Calculated properties

Li₂Al₂GeO₆ in C2/m | RPA@r2SCAN (remark: doubtful: it includes the strain energy of another functional's geometry) | E_f: -2.70 eV atom⁻¹
Zr₄SiN₅ in R-3m, external pressure of 4 GPa | DFT (LDA) | DOS near E_F (about ±0.2 eV): 0.341 states/eV per atom
Fe₅Si in P-62m, +1% biaxial strain parallel to (0001) | DFT (PBEsol) | magnetization M: 0.72 μB/atom
Mn₅C₂ in C2/c | BLYP | DOS near E_F (about ±0.4 eV): 1.161 states/eV per atom
Zr₃TiSb₄ in P-6m2, P-6m2 ordered phase, 0% dissimilar pairs | MACE-MPA-0 (machine-learned potential) | E_f: -0.60 eV atom⁻¹
V₅Mn₄Cu in P4/mmm | MACE-MPA-0 (machine-learned potential) | single-crystal elastic constant C44: 67.89 GPa | ν_H: 0.339 | longitudinal acoustic velocity (polycrystalline average): 6.180 km/s | transverse acoustic velocity v_T in polycrystalline form: 3.048 km/s | Debye temperature (elastic): 443.9 K
C₆Cl₂N₄S₂ in P2₁/c | r2SCAN+D3(BJ) (remark: doubtful) | hole effective mass (harmonic mean over directions): 4.431 mₑ
La2GaTe in R-3m | hybrid DFT (HSE06) | DOS near E_F (about ±0.2 eV): 0.426 states/eV per atom | Fermi-surface average of v_F: 5.265 10⁵ m/s
Lu₂YAlO₆ in R-3, in the La₂YAlO₆ lattice | DFT (r2SCAN) | electron band mass: 0.48 mₑ
Rh₇Ag in Fm-3m | MS-PBEl | mean atomic volume: 14.0 A^3/atom
ZrNbPd₁₂Sb₂ in I4/mmm | DFT (r2SCAN) | DOS near E_F (about ±0.4 eV): 0.462 states/eV per atom
Zn₄Cu₃ in I4/mmm | HSE12s (remark: doubtful: it relaxed to a cell whose proportions differ from the given one's by over 8%) | calculated electronic band gap: 0.00 eV